Simulation summary

Calculations on triclinic Bi2AgF12 in P-1 with r2SCAN+rVV10 yield an E above hull of 0.0 meV per atom, a crystal binding energy relative to isolated atoms of 3.13 eV atom⁻¹, a mass per unit volume of 5.86 g/cc and a formation energy E_f calculated with spin–orbit coupling (SOC) of -1.807 eV atom⁻¹.